Computed values

Cu4I3Br (P-43m) was studied in HSE, where its theoretical bandgap energy equals 2.50 eV.
Within r2SCAN+rVV10, SnP$_2$Se$_6$ (#146) is found to have a formation energy per atom of -0.23 eV/atom.